First-principles data

| Formula | System | Functional | Remark | Harmonic wavenumber of the lowest mode in the band [cm-1] | Position of the band's highest-lying mode in the harmonic approximation [cm-1] | Band position in the harmonic approximation with the electric vector perpendicular to the surface [cm-1] | ν̃_harm for in-plane polarised light [cm-1] |
|---|---|---|---|---|---|---|---|
| (101)-oriented alpha-cristobalite SiO<sub>2</sub> with 4.9 Q3 Si-OH surface sites per nm² | band of the Si-O stretch of OH bonded to Si (mixed with the motion of the slab's own bonds; 2 modes per cell) at the reacting site before the step O-HfI3* + H2S → O-HfI2(SH)* + HI (earlier: HfI4 binds at O-H and loses I as HI), computational cell 1.6 nm² in area | r2SCAN+rVV10 | such values missed their lab check in r2SCAN+rVV10 | 958 | 987 | 959 | 976 |